Simulation summary

r²SCAN run on Mg2Zr (Cmcm) finished: unscreened Drude plasma frequency ħω_p = 4.25 eV, smallest eigenvalue of the unscreened plasma frequency tensor = 3.60 eV, first (lowest) plasmon energy = 12.67 eV, quasi-static Q_LSPR (−ε_1/ε_2) at 633 nm = 0.49, solar absorptance of an opaque sample = 31 %, visible light transmittance of a 10 nm film = 22 %
r2SCAN+rVV10 run on Na3Fe(NH3)(CN)5·7H2O (P-1) finished: shortest O–H bond length = 0.97 angstrom, shortest N–H bond length = 1.01 angstrom, shortest C–N bond length = 1.17 angstrom, shortest Fe–C bond length = 1.81 angstrom, shortest Na–O bond length = 2.25 angstrom
r²SCAN run on monoclinic intermetallic La2RhAuGa (P21/m) finished: imaginary part of the interband dielectric function at 0.5 eV = 74, imaginary part of the interband dielectric function at 0.75 eV = 54, imaginary part of the interband dielectric function at 1 eV = 34, imaginary part of the interband dielectric function at 1.25 eV = 26, imaginary part of the interband dielectric function at 1.5 eV = 21, imaginary part of the interband dielectric function at 2 eV = 17
r2SCAN+rVV10 run on monoclinic La6As5S (C2/m) finished: reflectivity for light of wavelength 450 nm = 30 %, reflectivity for light of wavelength 550 nm = 31 %, reflectivity for light of wavelength 633 nm = 33 %, reflectivity for light of wavelength 650 nm = 33 %
r²SCAN run on V4MnFe3 (P4/mmm) finished: imaginary part of the interband dielectric function at 3 eV = 24, imaginary part of the interband dielectric function at 5 eV = 9.9
r²SCAN run on orthorhombic scandium nickel boride (Sc2Ni3B6) (Cmmm) finished: average Sc Bader charge = 1.73 e, average Ni Bader charge = -0.16 e, average B Bader charge = -0.50 e
r²SCAN run on hexagonal silver tantalum sulfide (AgTa3S6) (P63/mcm) finished: D(E_F) = 0.46 per eV per atom
r2SCAN+rVV10 run on rhombohedral rubidium protactinium plutonium sulfide (Rb4PaPu3S8) (R-3m) finished: D(E_F) with spin-orbit interaction = 0.67 per eV per atom
r2SCAN+rVV10 run on C18H26N2O14S2 (P-1) finished: ΔE(VB1–VB2) = 0.14 eV
r2SCAN+U run on rhombohedral lanthanum iron tin oxide (La2FeSnO6) (R-3) finished: m_e* (∥ ab) = 0.87 mₑ, electron effective mass along [001] = 0.55 mₑ
r2SCAN+U run on monoclinic chromium vanadium oxide (CrV2O5) (Cc) finished: slope of E_g versus pressure = -6.9 meV/GPa, calculated band gap volume deformation potential = 1.48 eV, calculated direct band gap deformation potential ∂E_g,dir/∂ln V = 1.42 eV, logarithmic volume derivative of the magnetic moment = 0.22, bulk modulus = 214 GPa
r²SCAN run on Pd2In2Al (P-3m1) finished: imaginary part of the interband dielectric function at 0.5 eV = 17, imaginary part of the interband dielectric function at 0.75 eV = 16, imaginary part of the interband dielectric function at 1 eV = 11, imaginary part of the interband dielectric function at 1.25 eV = 13, imaginary part of the interband dielectric function at 1.5 eV = 17, imaginary part of the interband dielectric function at 2 eV = 17
r²SCAN run on orthorhombic intermetallic Ba2Mg (Pnma) finished: magnetic moment per atom = 0.00 Bohr magnetons per atom
r2SCAN+rVV10 run on monoclinic ThSe2I2 (C2/m) finished: distance to the convex hull = 5 meV atom⁻¹, cohesive energy (E_coh) = 4.26 eV/atom, density = 5.65 g/cm3, formation energy E_f calculated with spin–orbit coupling (SOC) = -1.322 eV/atom
r2SCAN+rVV10 run on SrEuGeSe4 (Ama2) finished: modulus of the europium nuclear quadrupole coupling e²Qq/h = 305 MHz, maximum europium nuclear quadrupole resonance (NQR) frequency = 91.1 MHz, V_zz at the Ge nucleus = 1.39 ×10²¹ V/m², EFG asymmetry parameter η at the Ge site = 0.56, modulus of the germanium nuclear quadrupole coupling e²Qq/h = 6.61 MHz, maximum germanium nuclear quadrupole resonance (NQR) frequency = 1.07 MHz
r²SCAN run on tetragonal intermetallic HfTaRu2 (P4/mmm) finished: absolute local spin moment on Ru including SOC = 0.23 μ_B, total spin magnetic moment with spin-orbit coupling = 0.38 μB per formula unit
r²SCAN run on Ba2Zn4InSi3 (P-4m2) finished: imaginary part of the interband dielectric function at 0.5 eV = 31, imaginary part of the interband dielectric function at 0.75 eV = 19, imaginary part of the interband dielectric function at 1 eV = 19, imaginary part of the interband dielectric function at 1.25 eV = 16, imaginary part of the interband dielectric function at 1.5 eV = 14, imaginary part of the interband dielectric function at 2 eV = 19
r2SCAN+SOC run on YAg5Cl8 (I-4) finished: electronic band gap at the r2SCAN+SOC level = 2.36 eV
r²SCAN run on tetragonal In2Ag2Pd2ZrMg (P-4m2) finished: number of electrons in occupied 4d states per Zr atom = 3.0, Zr 4d-band center vs. E_F (occupied states) = -2.42 eV, number of electrons in occupied 4d states per Pd atom = 9.4, Pd 4d-band center vs. E_F (occupied states) = -3.30 eV, number of electrons in occupied 4d states per Ag atom = 9.8, Ag 4d-band center vs. E_F (occupied states) = -5.56 eV
r²SCAN run on Tb3CuSnS7 (P63) (remark: 4f levels left out) finished: distance to the convex hull = 1 meV atom⁻¹, density = 5.69 g/cm3, formation energy E_f calculated with spin–orbit coupling (SOC) = -1.671 eV/atom; vs experiment: density 5.79 g/cm³ (hexagonal, X-ray density)
r²SCAN run on orthorhombic intermetallic Y6Ru5Ga (Immm) finished: reflectivity for light of wavelength 450 nm = 38 %, reflectivity for light of wavelength 550 nm = 47 %, reflectivity for light of wavelength 633 nm = 55 %, reflectivity for light of wavelength 650 nm = 56 %
r²SCAN run on Ba7Cu3 (P63mc) finished: saturation magnetisation μ_0M_s = 0.007 T, spin polarization P at the Fermi energy = -5 %
r2SCAN+rVV10 run on triclinic C36H16N4O2 (P-1) finished: average C Bader charge = 0.18 e, average H Bader charge = 0.08 e, average O Bader charge = -1.20 e, average N Bader charge = -1.29 e
r2SCAN+SOC run on triclinic C19H15BrO3 (P-1) finished: electronic band gap at the r2SCAN+SOC level = 2.33 eV